Crystal	Symmetry	Case	Method	Remark	Result
the aqueous cleavage of the In-O bond of In(OH)F(H2O)-OIn(OH)2(H2O) (a cluster model of In2O3) by HF with H3O⁺	-	3 further explicit waters, etchant at 1 mol/L, its parts already together, a path on which the metal first binds the new group	PBE0-D3(BJ)/SMD//B3LYP-D4	this method missed its lab check; the change with temperature is unreliable; the metal has fewer neighbors than in many solids, so may react far more easily than its film; the metal may hold too few waters; ωB97M-V's barriers on metals are below measured ones; forms with a further bridge, which can be much lower, were left out	log10 of the Eyring rate per bond in s⁻¹ (80 °C, 1 mol/L of preassociated etchant) 6.8
bond scission of adsorbed CH3O that gives CH3* and O* on platinum (111)	-	-	optB88-vdW//rev-vdW-DF2	the same calculation in rev-vdW-DF2 missed its lab check	activation barrier from the adsorbed reactant 1.40 eV
NH* dissociation into H* and N* on C-covered Rh(111) (4.0 C atoms nm⁻²)	-	A = 1.01 nm²	RPBE//rev-vdW-DF2	not checked against measurements; the layer rearranges into a higher form than its reference, and a lower one may exist	reaction energy (each species adsorbed separately) 0.36 eV
aqueous etch step in which HF and H3O⁺ together break the Si-O bond of the Ti-silicate cluster Si(OH)3-OTi(OH)3	-	with 3 extra waters treated explicitly, 1 mol L⁻¹ preassembled etchant, via an associative path other than the lowest path identified	ωB97M-V/C-PCM//B3LYP-D4	this method missed its lab check; the metal has fewer neighbors than in many solids, so may react far more easily than its film; the metal may hold too few waters; forms with a further bridge, which can be much lower, were left out	Gibbs energy barrier at 25 °C (largest rise from the reactants or any minimum reached first) 46.5 kJ/mol
D022 Al3Ti(112) / 7.3 F atoms per nm² / D022 Al3Ti(112) junction	-	listed bottom first, close-packed rows parallel across the junction, the two leads twinned	RPBE	the same calculation in r2SCAN missed its lab check; an idealized interface; a lower structure may exist	work of separation (at the weakest cut) 0.93 J/m²
gas-phase reaction SiH3(NsBu2) → SiH2 + HNsBu2	-	-	transition-state theory on CCSD(T)//PBE0-D3(BJ)	not checked against measurements	log10 of the high-pressure rate constant in s⁻¹ (200 °C) -17.2; log10 of the high-pressure rate constant in s⁻¹ (300 °C) -11.9; log10 of the high-pressure rate constant in s⁻¹ (400 °C) -8.2
gas-phase reaction Al(guan)3 → Al(guan)2 + guan	-	guan: N,N'-diisopropyl-2-dimethylamidoguanidinato	PBE0-D3(BJ)	-	shortest Al-N distance to the leaving ligand in the reactant 2.018 Å; longest Al-N distance to the leaving ligand in the reactant 2.021 Å; total Wiberg-Mayer bond order to the leaving ligand 0.88; Bader charge on the leaving ligand in the reactant -0.84 e; electronic dissociation energy to unrelaxed fragments 530 kJ/mol
NH2-terminated AlN(0001) with NH3 replacing NH2 on one in four of the top Al atoms	-	surface N atom (bonded to H and Al, and to C of the adsorbate; accepting 2 H bonds from N, donating an H bond to N; level with the adsorbate-free surface's top heavy atom; one of 2 alike) beside reacted hexafluorobutadiene (split into C4HF5 (with H from the slab, on N) and F (with no bond to the surface)), 1.00 nm⁻² coverage	r2SCAN+rVV10	the slab has an unscreened polarization field; other products may be lower	bond length N-H 1.04 Å; bond length N-Al 1.86 Å; bond length N-C (to the adsorbate) 1.37 Å; shortest hydrogen-bond length from H to its acceptor (accepted from N) 2.27 Å; hydrogen-bond length from H to its acceptor (donated to N) 2.00 Å
isolated neutral He–Na diatomic system	-	lowest electronic state found, relative to the separated-atom limit	scalar-relativistic ωB97M-V	not checked against measurements	interaction energy (1.2 Å apart) 4.402 eV; interaction energy (1.3 Å apart) 2.915 eV; interaction energy (1.4 Å apart) 1.966 eV; interaction energy (1.5 Å apart) 1.359 eV; interaction energy (1.6 Å apart) 0.969 eV; interaction energy (1.8 Å apart) 0.550 eV
low-density amorphous InGaZnO4 (4.75 g/cm³)	-	O atom (bonded to 1 In, 1 Ga and 2 Zn; 2.98 Å from the defect) at an O vacancy holding two H (charge 0; as two H on metals; the missing O was bonded to 1 Ga and 2 Zn; nearest metals Ga at 1.8 Å, Zn at 2.0 Å, Zn at 2.8 Å, In at 2.9 Å and Ga at 3.7 Å)	r²SCAN	such values missed their lab check; a learned potential made the glass	quadrupole coupling C_Q of ¹⁷O 1.38 MHz; field-gradient asymmetry η 0.69
silicon-I	-	point defect Os(i), charge -1, spin 1/2, about D2d symmetry, nucleus: Si with 4 Si at 2.35 to 2.36 Å, 5.95 Å from the atom with the most spin, mean of 8 alike	HSE06	the isotropic part lacks core polarization	isotropic ²⁹Si hyperfine coupling a -6.62 MHz; axial ²⁹Si hyperfine coupling b (A∥ = a + 2b) -0.62 MHz
amorphous In-Ga-Zn oxide (In:Ga:Zn = 4:2:3)	-	Zn atom (bonded to 4 O at 1.91 to 2.00 Å) (the higher in coupling of 2 such), defect-free, quenched sample 3	LAK on r2SCAN geometries	such values missed their lab check; a learned potential made the glass	quadrupole coupling C_Q of ⁶⁷Zn 18.5 MHz
alpha-alumina	-	Va(Al)–H(i), charge 0, spin 1, about C1 symmetry, nucleus: O with 4 Al at 1.87 to 2.01 Å, 2.5 Å from the atom with the most spin	r2SCAN on HSE06 geometries	the ground state is unsure; the sign means little, as η is near 1	quadrupole coupling eQVzz/h of ¹⁷O -0.92 MHz
vapor-phase SiF2 insertion into a bond of MoO2F2 producing MoO2(SiF3)F	-	-	ωB97X-D3(BJ)	a species has a lower, rearranged form	reaction entropy at 298 K and 1 bar -155.4 J/(mol K); zero-point contribution to the reaction enthalpy 7.4 kJ/mol
bare Cu(111)	-	hydridodimethylaluminium adsorbed, 0.88 nm² cell	transition-state theory on r2SCAN+rVV10	-	Arrhenius activation energy of molecular desorption (250 °C) 1.66 eV; log10 of the prefactor of molecular desorption in s⁻¹ (250 °C) 16.7; log10 of the rate constant of molecular desorption in s⁻¹ (150 °C) -3.2; log10 of the rate constant of molecular desorption in s⁻¹ (250 °C) 0.7; log10 of the rate constant of molecular desorption in s⁻¹ (350 °C) 3.2; log10 of the rate constant of molecular desorption in s⁻¹ (450 °C) 5.0
HF-mediated Si–N bond breaking with H3O⁺ participation in the Si(NH2)2(OH)-NH2 cluster model of SiN_x in aqueous media	-	3 additional explicit water molecules, 1 M preassociated etchant, associative pathway	ωB97M-V/C-PCM//B3LYP-D4	this method missed its lab check	Gibbs energy of the reactant complex relative to the separated reactants (25 °C) -40.4 kJ/mol; Gibbs energy of the first transition state relative to the separated reactants (Si-F forms, 25 °C) -27.0 kJ/mol; Gibbs energy of the intermediate relative to the separated reactants (adduct, 25 °C) -134.2 kJ/mol; Gibbs energy of the second transition state relative to the separated reactants (Si-N breaks, 25 °C) -90.9 kJ/mol; Gibbs energy of the product complex relative to the separated reactants (25 °C) -194.1 kJ/mol
vitreous HfAl2O5	-	reaction Al-O + HF → Al-F + H-O of one molecule with one Al-O bond, lowest identified by screening such bonds	rev-vdW-DF2 on r2SCAN+rVV10 geometries	the same calculation in r2SCAN+rVV10 missed its lab check on reaction energies; a learned potential made the glass; the search is unsure in glasses with a metal; includes a lasting rearrangement of the glass	reaction energy (from the free gas and the empty glass, negative if favourable) -1.34 eV
NH2/NH-terminated amorphous Si3N4 (4.3 NH2/nm², 4.3 NH/nm²)	-	reaction [C5H7O2]* + Ru(dmbd)(CO)3 → [C5H7O2]Ru(dmbd)(CO)2* + CO (Ru(dmbd)(CO)3 = tricarbonyl(2,3-dimethylbutadiene)ruthenium) at a full inhibitor layer of acetylacetone (enol) (bound by Hacac + NH2* → C5H7O2* + NH3; 3.4 per nm²), less one molecule per cell,, supercell area of 1.16 nm²	HSE06-D3(BJ)//r2SCAN+rVV10	not checked against measurements; its edge-sharing tetrahedra may be unusually reactive; one patch of a glass that a learned potential made; the slab has a lower form	reaction energy (from the separated reactants to the adsorbed products) 0.60 eV; reaction energy (from the separated reactants to the separated products) 0.78 eV
the reaction TiCpCl3(g) + 7/2 SiH4(g) → TiSi2(s) + 3/2 SiCl2(g) + 5/2 C2H4(g) + 9/2 H2(g)	-	-	RPBE//rev-vdW-DF2	this method missed its lab check, putting depositions too far uphill	electronic reaction energy 2.28 eV; reaction free energy with each gas at 1 bar (200 °C) -0.22 eV; reaction free energy with each gas at 1 bar (300 °C) -0.75 eV; reaction free energy with each gas at 1 bar (400 °C) -1.28 eV
an N dangling bond (backed by three Ga) near the interface of SiO2 on the polar faces of GaN	-	1.1 Å into the GaN from interface 2, the N face, (000-1), of GaN against SiO2	HSE06	one site in one model; this method missed its lab check	isotropic N-14 hyperfine coupling of the atom with the most spin (charge state 0) 36.8 MHz
polar orthorhombic (Pca21) ZrO2 with Ce on 6.25% of the cation sites	-	(001) film at +2% biaxial strain, one quasi-random Zr30Ce2O64 cell, single domain, axis 1 the long one and 3 along the polarization as counted from fluorite	r2SCAN+rVV10	not checked against measurements	elastic constant C11 244 GPa; elastic constant C22 354 GPa; elastic constant C33 336 GPa; elastic constant C23 109 GPa; elastic constant C13 71 GPa; elastic constant C12 75 GPa
a shorted capacitor of tetragonal (P4mm) BaTiO3 (001) between Ru-ended RuAl(001) electrodes	-	16 cation planes thick, ending in TiO2 below and BaO above, CsCl-type RuAl strained to fit the film, abrupt single-domain model, polarized toward the top interface	r2SCAN+rVV10	not checked against measurements; the electrode is strained by up to 5.9%; carriers spilled into the film in r2SCAN+rVV10, so barriers and fields reflect a pinned band edge, not the interface	out-of-plane electric field in the film (negative if it opposes the polarization) -2.5 MV/cm
bare Mo(110)	-	reaction [C4H9O3P]H* + Hf(NMe2)4 → [C4H9O3P]Hf(NMe2)3* + HNMe2 (Hf(NMe2)4 = tetrakis(dimethylamido)hafnium) at a full inhibitor layer of butylphosphonic acid (bound by BuPO3H2 → PC4H10O3* + ½ H2; 5.9 per nm²), 1.54 nm² cell	r2SCAN+rVV10	not checked against measurements; from a constrained structure, not a true saddle	transition-state energy (relative to the separated reactants) 5.12 eV; activation barrier (from the adsorbed state) 5.67 eV
cubic boron monoarsenide	No. 216	Cu-on-B substitution, [defect] = 1×10²⁰ cm⁻³, q = -2, ignoring scattering from mobile carriers	HSE06 (partly with r2SCAN force constants) + T-matrix and Boltzmann transport	the same calculation in r2SCAN missed its lab check on dopants that give free carriers	lattice thermal conductivity at 300 K (free paths limited by boundaries to 20 nm) 18.3 W/(m K); lattice thermal conductivity at 300 K (free paths limited by boundaries to 100 nm) 46.4 W/(m K); lattice thermal conductivity at 300 K (free paths limited by boundaries to 1000 nm) 86.9 W/(m K)